DFT results

compound & symmetry & theory & result & measured \\
\hline
Ti3Sn & Cmcm & DFT (r2SCAN) & volume 18.1 Å³/atom & - \\
AgRhF$_{6}$ (silver rhodium fluoride) & P$\bar{1}$, no. 2 & DFT (r2SCAN) & volume 13.5 Å³/atom & - \\
Hg$_{3}$Re$_{2}$O$_{8}$S$_{2}$ & C2/c, no. 15 & hybrid DFT (HSE06) & calculated least direct gap 4.72 eV; calculated band gap with spin-orbit coupling 4.68 eV; density 6.28 g/cm³; energy above competing phases -19 meV/atom & - \\
TlFeF$_{6}$ (thallium iron fluoride) & R$\bar{3}$, no. 148 & r2SCAN+U & density 5.59 g/cm³; energy above competing phases 25 meV/atom & - \\
P2O5 & P21 & r2SCAN+rVV10 & density 2.51 g/cm³; cohesive energy 5.15 eV/atom & P4O10 (phase not stated): density 2300 kg/m³ (298 K), cohesive energy 6734.3 kJ/mol (298 K) \\
CsAs4O6Cl & R3m & DD-r2SCANH with spin-orbit coupling & excess of the least direct gap over the band gap by DD-r2SCANH 0.25 eV & - \\
Zn$_{3}$Al$_{2}$Te$_{6}$ (zinc aluminum telluride) & C2, no. 5 & HSEsol & calculated least direct gap 2.29 eV; density 5.26 g/cm³; energy above competing phases 11 meV/atom & - \\
Mg3Ni4Al8 & Fm-3m & DFT (PBEsol) & calculated band gap 0.00 eV & - \\
K$_{4}$NaAs$_{2}$ (potassium sodium arsenide) & R$\bar{3}$m, no. 166 & hybrid DFT (HSE06) & calculated band gap 0.35 eV & - \\
CsK3O2 & P-3m1 & hybrid DFT (HSE06) & formation energy -0.93 eV/atom & - \\
CeNi2Pt3 & P6/mmm & DFT (PBE) & density 13.88 g/cm³; energy above competing phases 5 meV/atom; cohesive energy 5.72 eV/atom; states at Fermi level 1.44 per eV per atom & - \\
Rb$_{2}$AgSbCl$_{6}$ & Fm$\bar{3}$m, no. 225 & HSE06, on r2SCAN+rVV10's cells & HSE06 gap's slope with pressure -83.5 meV per GPa & - \\